Computed values

amorphous Al2O3 surface with OH at an areal density of 7.2 nm⁻², O atom (bonded to C and Hf; accepting an H bond from O; one of 2 alike) of intact adsorbed Hf(OMe)4, at a coverage of 0.90/nm²; r2SCAN ΔSCF on r2SCAN+rVV10 geometries (remark: its lab check passed, but had no case like this; one small patch, and a learned potential made the glass; the surface is metastable, as it has a lower form; partly dissociated, with a bond stretched by over 18%; a bond of the surface opens); core-level O 1s binding energy (from the vacuum level of the adsorbate-free surface, calibrated to one measured line) 535.79 eV; core-level O 1s binding-energy shift (relative to the substrate's own line) -0.24 eV; initial-state part of the O 1s shift (relative to the substrate's own line) -0.19 eV; final-state (screening) part of the O 1s shift (relative to the substrate's own line) -0.05 eV
PtSi [Pnma], randomly placed Pt vacancies, 6.0 per 100 lattice sites, or 12% of the Pt sites; PBEsol (remark: the perfect host distorts too); typical distance from Pt to the nearest Pt 2.83 Å; typical distance from Pt to the nearest Si 2.40 Å; typical distance from Si to the nearest Si 2.79 Å
α-cristobalite SiO2(101) with 4.9 single silanols per nm², etch step (*O)2(*S)SiF + HF(g) + HF(g) → (*O)2SiF2 + *SH + HF(g) (HF breaking the Si-S back bond, with a second HF as the proton's relay; S in place of one of the site's O neighbours), 1.63 nm² cell; HSE06-D3(BJ)//r2SCAN+rVV10 with a CCSD(T) cluster correction (remark: not checked against measurements); co-adsorption energy of both molecules before reaction (negative if bound) -1.04 eV; reaction energy (from the separated reactants to the separated products) -0.11 eV; reaction energy (from the separated reactants to the adsorbed products, before desorption) -0.31 eV; desorption energy of the gaseous product 0.20 eV
polar orthorhombic (space group No. 29) Hf0.5Zr0.5O2 with Sc on 6.25% of cation sites, compensating V_O on 1.56% and uncompensated V_O on 1.56% of O sites, no applied stress, one SQS realization with cell contents Hf15Zr15Sc2O62; r2SCAN+rVV10; effective coordination number of O 3.4; mean bond length of O 2.133 Å